In2Te3 (R-3m): theory against experiment

Lattice constant a. Calculations give 4.272 Å with PBE+D3(BJ). In the lab it is 4.27 Å (tetradymite type, high-pressure phase).

Lattice constant c. Calculations give 28.16 Å with PBE+D3(BJ). In the lab it is 29.65 Å (tetradymite type, high-pressure phase).